MS0 run on Mg₂Ir₃Sb [P3̄m1] (remark: doubtful: it includes the strain energy of another functional's geometry) finished: heat of formation = -0.3 eV per atom